{"formula": "CH4N2O", "sg": "Pnma, No. 62", "case": "under 2 GPa", "xc": "HSE06+D3", "remark": "doubtful: two programs disagree under rVV10", "calculated E_gap [eV]": 6.82}
{"formula": "ZrMnRh2", "sg": "P4/mmm", "xc": "MS-B86bl", "magnetic moment per atom [Bohr magnetons per atom]": 0.00}
{"formula": "Ta2W3 intermetallic", "sg": "R-3m, No. 166", "case": "uniaxially strained by -4.5% along [0001]", "xc": "MACE-MPA-0 (machine-learned potential)", "volume per atom [Å³ per atom]": 16.6}
{"formula": "mercury iodide (HgI)", "sg": "I4/mmm, No. 139", "case": "under 1 GPa", "xc": "rev-vdW-DF2", "average electron effective mass [m_e]": 0.16}
{"formula": "Ga3AlP3As", "sg": "Pmm2, No. 25", "xc": "LAK", "formation enthalpy [eV/atom]": -0.59}
{"formula": "barium silver manganese selenide (BaAg2MnSe4)", "sg": "I222, No. 23", "case": "in the unit cell of BaAg2MnS4", "xc": "MS1", "density of states within about 0.2 eV of the Fermi energy [states/eV per atom]": 0.278, "spin polarisation of the electronic states near the Fermi level [%]": 56.23, "largest local spin magnetic moment μ_spin [Bohr magnetons]": 3.379}
{"formula": "Ti2V2Si4As3P", "sg": "I4mm, No. 107", "xc": "LDA", "density of states within about 0.4 eV of the Fermi energy [states/eV per atom]": 0.363}
{"formula": "Ir3AlCu2 intermetallic", "sg": "P4mm, No. 99", "xc": "BLYP", "density of states within about 0.2 eV of the Fermi energy [states/eV per atom]": 0.779}
{"formula": "HfPdNi2Si4", "sg": "Pm", "case": "+1.2% uniaxial strain along [001]", "xc": "PBEsol", "lattice constant a [Å]": 5.284, "b-axis lattice constant [Å]": 3.649, "c lattice constant [Å]": 5.772, "mass per unit volume [g/cc]": 7.863, "nearest-neighbor distance averaged over all atoms [Å]": 2.356, "min. Pd–1NN distance [Å]": 2.472}
{"formula": "cerium bismuth telluride (CeBiTe)", "sg": "P4/nmm, No. 129", "xc": "HSEsol", "magnetic moment per atom [Bohr magnetons per atom]": 0.34}
{"formula": "RuIr8 intermetallic", "sg": "I4/mmm, No. 139", "xc": "vdW-DF2", "density of states within about 0.2 eV of the Fermi energy [states/eV per atom]": 0.862}
{"formula": "V", "sg": "Im-3m, No. 229", "case": "(111) biaxial strain, ε = +2%", "xc": "PBEsol", "density of states within about 0.2 eV of the Fermi energy [states/eV per atom]": 1.677, "average electron speed at the Fermi level [10⁵ m/s]": 4.136, "elastic strain energy [meV/atom]": -0.458, "average in-plane stress (σxx + σyy)/2 (tensile > 0) [GPa]": 0.274}
{"formula": "GeH3BCl5PSi", "sg": "P21/m, No. 11", "case": "under 1 GPa", "xc": "r2SCAN+D3(BJ)", "lattice constant a [Å]": 7.943, "b-axis lattice constant [Å]": 6.605, "c lattice constant [Å]": 9.888, "mass per unit volume [g/cc]": 2.082, "nearest-neighbor distance averaged over all atoms [Å]": 1.772, "mean first-shell distance at the P site [Å]": 1.827}
{"formula": "scandium gallium aluminum nitride (Sc3GaAl2N6)", "sg": "Cm, No. 8", "case": "uniaxially strained by -0.8% along [001]", "xc": "PBEsol", "harmonic average of the effective mass of holes over crystal directions [m_e]": 0.564, "elastic strain energy [meV/atom]": 0.638, "uniaxial stress (+ tensile, − compressive) [GPa]": -1.974}
{"formula": "scandium palladium boride (Sc2Pd6B)", "sg": "Fm-3m, No. 225", "xc": "LDA", "volume per atom [Å³ per atom]": 14.2}
{"formula": "KYS2", "sg": "R-3m", "case": "on the lattice of KLaS2", "xc": "CHGNet 0.3.0 (machine-learned potential)", "bulk modulus B0 [GPa]": 18}